Calculated properties

TiCoH4 (P4/mmm) was studied in r²SCAN, where its formation energy per atom equals -0.2 eV atom⁻¹.
Tl2Mn3Br8 (R-3m) was studied in r2SCAN+U+rVV10, where its formation energy per atom equals -1.1 eV atom⁻¹.
Within r²SCAN, CsVI3 (P63/mmc) is found to have a formation energy per atom of -1.3 eV atom⁻¹.
Within r2SCAN0, SiB2O5 (C2) is found to have a cell volume per atom of 9 Å³ per atom.
Within HSE06, LiCd2AlS4 (I-42m) is found to have a formation energy per atom of -1.1 eV atom⁻¹.
Cs2Hf2O5 (C2/m) was studied in HSE06, where its total magnetic moment per atom equals 0.0 Bohr magnetons per atom.
Within r2SCAN+rVV10, BeCN2 (I-4m2) is found to have a formation energy per atom of -0.6 eV atom⁻¹.
Within GGA-PBE, CaFe2P2 (I4/mmm) is found to have a formation energy per atom of -0.9 eV atom⁻¹.
Si2I5 (P-1) was studied in r2SCAN+D4, where its total magnetic moment per atom equals 0.0 Bohr magnetons per atom.
Within HSE06, CoAsS (P213) is found to have a calculated direct band gap of 2.09 eV.
Within r²SCAN, CaHgPdF6 (R-3) is found to have a calculated direct band gap of 1.95 eV.
Within r²SCAN, Ce2CoCu3Si4 (P42/nnm) is found to have a mass density of 6.60 g/cm3, a formation energy ΔEcp relative to the most competing phases of 9 meV atom⁻¹, an E_coh of 4.92 eV atom⁻¹ and a DOS at the Fermi level of 0.74 per eV per atom.